First-principles data

TaW intermetallic (No. 65), (100)-oriented surface, 8.0 Å film by GGA-PBE => vacuum work function 3.96 eV
lanthanum palladium antimonide LaPd2Sb2 (No. 129), (100)-oriented surface, 9.4 Å film by GGA-PBE => vacuum work function 4.13 eV
Ti2AlSi3 (Amm2), (010) surface, 3.6 Å film by GGA-PBE => vacuum work function 4.50 eV
WC-type tantalum nitride, (11-20)-oriented surface, 4.4 Å film by GGA-PBE => vacuum work function 4.17 eV [experiment: TaN (phase not stated): work function 4.3 eV (film, approximate, gate metal)]